Compound & Space group & Case & Functional & Remark & Result \\
\hline
hydroxylated α-Al2O3(0001) with a bridging OH density of 15.3 nm⁻² & - & band of the rock of CH3 bonded to Al (the higher in wavenumber of 2 such; 2 modes per cell) at the reacting site after the step O-SiMe3* + AlMe3 → O-AlMe2* + SiMe4 (earlier: SiMe3(NMe2) binds at O-H and loses NMe2 as HNMe2), 1.4 nm² per periodic cell & rev-vdW-DF2 & such values missed their lab check in r2SCAN+rVV10; the product may have lower forms & harmonic wavenumber (intensity-weighted mean) 716 cm-1 \\
adsorbate-free Ru(0001) & - & band of the antisymmetric C-H stretch of CH3 bonded to N (2 modes per cell) at the reacting site before the step SiMe3* → SiMe2* + Me* (earlier: SiMe3(NMe2) dissociates at its bond to NMe2), 1.0 nm² per periodic cell & GGA-PBEsol & such values missed their lab check in r2SCAN+rVV10 & harmonic wavenumber (intensity-weighted mean) 2947 cm-1 \\
amorphous SiO2 with 4.1 OH per nm² & - & band of the Si-O stretch of OH bonded to Si (mixed with the motion of the slab's own bonds; bend of OH bonded to Si; 5 modes per cell) at the reacting site before the step O-H* + HfCl4 → O-HfCl3* + HCl, 1.5 nm² cell & rev-vdW-DF2 & such values missed their lab check in r2SCAN+rVV10; one small patch, and a learned potential made the glass & harmonic wavenumber (intensity-weighted mean) 942 cm-1 \\
amorphous InGaZnO4 with 6.9 OH/nm² & - & band of the O-H stretch of OH bonded to two Zn (mixed with the O-H stretch of OH bonded to Ga and In; one mode per cell) at the reacting site after the step O-H* + O-SiH3* → (O)2SiH2* + H2 (earlier: SiH3(NiPr2) binds at O-H and loses NiPr2 as HNiPr2), 1.2 nm² per periodic cell & rev-vdW-DF2 & such values missed their lab check in r2SCAN+rVV10; one small patch, and a learned potential made the glass; the product may have lower forms & harmonic wavenumber 3638 cm-1 \\
hexagonal gallium nitride & - & pair made of As at the N position and Be at the Ga position, charge 0, Cs symmetry, local vibrational mode: the 2nd highest of 2, in a phonon gap & r²SCAN & its lab check passed, but had no case like this & harmonic wavenumber 418 cm-1 \\
A-type lanthana & - & pair made of Al at the La position and Ge at the La position, charge -1, C1 but nearly Cs symmetry, local vibrational mode: the 4th highest of 4 & r²SCAN & its lab check passed, but had no case like this & harmonic wavenumber 608 cm-1 \\
C (carbon) & Fd-3m & N interstitial, charge -1, C2v symmetry, local vibrational mode: the 2nd highest of 2 & HSE06 at r2SCAN's lattice & - & harmonic wavenumber 1525 cm-1 \\
HfO2 (hafnia) & Pca2_1 & pair made of an O vacancy and a H interstitial, charge -1, at a 4-fold site of O, C1 symmetry, local vibrational mode: the highest of 3 & PBEsol at r2SCAN's lattice & - & harmonic wavenumber 1642 cm-1 \\
(0001) face of beta-Si3N4 carrying 6.0 NH2 sites and 6.0 NH sites per nm² & - & band of the antisymmetric C-H stretch of CH3 bonded to C (4 modes per cell) at the reacting site after the step Ru(dmbd)(CO)3 → Ru(dmbd)(CO)2* + CO (dmbd = 2,3-dimethylbutadiene), 1.5 nm² per periodic cell & GGA-PBEsol & such values missed their lab check in r2SCAN+rVV10; the product may have lower forms & harmonic wavenumber (intensity-weighted mean) 3022 cm-1 \\
Ge(100)-(2×1), with one SH and one H on each dimer, and every SH on the same side of the row & - & band of the antisymmetric C-H stretch of CH3 bonded to N (the higher in wavenumber of 2 such; 3 modes per cell) at the reacting site after the step S-H* + Hf(NMe2)4 → S-Hf(NMe2)3* + HNMe2, 1.3 nm² cell & rev-vdW-DF2 & the product may have lower forms & harmonic wavenumber (intensity-weighted mean) 3004 cm-1 \\
W(110) with a (2×1) half-layer of O in threefold hollows & - & band of the rock of CH3 bonded to N (the 2nd highest in wavenumber of 3 such; one mode per cell) at the reacting site after the step SiMe3(NMe2) → SiMe3* + NMe2*, 1.1 nm² per periodic cell & GGA-PBEsol & such values missed their lab check in r2SCAN+rVV10; the product may have lower forms & harmonic wavenumber 1112 cm-1 \\
adsorbate-free Mo(110) & - & band of the antisymmetric deformation of CH3 bonded to Si (2 modes per cell) at the reacting site after the step SiHMe3 → SiMe3* + H*, 1.1 nm² per periodic cell & rev-vdW-DF2 & such values missed their lab check in r2SCAN+rVV10; the product may have lower forms & harmonic wavenumber (intensity-weighted mean) 1400 cm-1 \\